crystal	space group	functional	compression modulus [GPa]
orthorhombic NiMnSi	-	DFT-r2SCAN	156
La$_{2}$Ge$_{2}$Se	R-3m	r2SCAN+D4	69
Ca$_{3}$GeO$_{5}$	P6$_{3}$mc	DFT-r2SCAN	98
ScRbO$_{2}$	P6$_{3}$/mmc	DFT-r2SCAN	106
Al$_{3}$Hf$_{5}$C	P6$_{3}$/mcm	DFT-r2SCAN	124
Zr2Cd	I4/mmm	DFT-r2SCAN	86
WNi$_{3}$O$_{6}$	R-3	r2SCAN+U	162
NiCu$_{2}$O$_{2}$	C2/c	r2SCAN+U	82